Sn2NiCu5 in No. 25, neutral vacancy on the tin sublattice (V_Sn) (site 1 of 2), 32-atom cell, from the pure elements
functional: PET-OMat-S (machine-learned potential)
E_form: 1.78 eV

Be5Zr in No. 155
functional: PW91
DOS within ~0.4 eV of E_F: 0.316 states/eV per atom

MoW3Ge2Si6 in No. 44, zinc-for-silicon substitution (Zn_Si) (next to 2 Ge, 3 Si and 5 W), 16.7% Zn
functional: GGA-PBE
DOS within ~0.4 eV of E_F: 0.335 states/eV per atom

SnGeS4 in No. 164, antimony-for-sulfur substitution (Sb_S) (next to 3 Ge), 1 in 16
functional: rev-vdW-DF2
unit-cell edge length a: 3.575 Å
c lattice constant: 11.88 Å
⟨d⟩ from the doped site to its 3 NNs: 2.812 Å
relative change in volume per atom: 2.636 %